PET-OMAD-S (machine-learned potential) gives calcium metatantalate (CaTa2O6) (space group No. 162) a compression modulus of 109 GPa.
PET-OMat-S (machine-learned potential) gives YPd3Ga4 (space group No. 123) a compression modulus of 95 GPa.
DFT-PBEsol predicts that CoCu8 (space group I4/mmm) has a compression modulus of 173 GPa.
PET-OMat-S (machine-learned potential) gives Pt2Ag5 (space group No. 12) a compression modulus of 121 GPa.
DFT-PBEsol predicts that La4SeO3 (space group No. 221) has a compression modulus of 109 GPa.
PET-OMat-S (machine-learned potential) predicts that Ca3La3AlGa2Si3 (space group C2) has a compression modulus of 52 GPa.
PET-MAD-S 1.6 (machine-learned potential) predicts that Hf2ZrVN4 (space group No. 25) has a compression modulus of 250 GPa.
PET-OMAD-S (machine-learned potential) predicts that Mg2SnSiP4 (space group No. 82) has a compression modulus of 66 GPa.
PET-OMat-S (machine-learned potential) predicts that TiIrAs (space group No. 189) has a compression modulus of 184 GPa.
PET-OMAD-S (machine-learned potential) gives CsLiSe (space group No. 129) a compression modulus of 20 GPa.
EAM (force field) gives PtCu2Al (space group No. 123) (remark: doubtful: it relaxed to a cell whose proportions differ from the given one's by over 8%) a compression modulus of 126 GPa.
PET-OMAD-S+D3(BJ) (machine-learned potential) predicts that NaLiCuPS4 (space group I-4) (remark: doubtful: it relaxed to a cell whose proportions differ from the given one's by over 8%) has a compression modulus of 44 GPa.